When Cu3AgBr4Cl4 (space group C2/m) is calculated with HSE06+D3(BJ) (remark: doubtful), the energy of mixing from AgBrCl and CuBrCl in the P2/m structure is -8.952 meV/atom.